| crystal | functional | remark | rate per path of exchange with a surface atom (25 °C) [s⁻¹] | rate per path of exchange with a surface atom (100 °C) [s⁻¹] | rate per path of exchange with a surface atom (250 °C) [s⁻¹] | rate per path of exchange with a surface atom (400 °C) [s⁻¹] |
|---|---|---|---|---|---|---|
| Ti adatom on Cu(110) | transition-state theory on RPBE with r2SCAN+rVV10's prefactor | the same calculation in r2SCAN+rVV10 missed its lab check on barriers; the adatom is metastable, as it's lower once it enters or rearranges the surface; the prefactor is assumed, and may be tenfold off | 2.2e+09 | 9.1e+09 | 4.6e+10 | 1.1e+11 |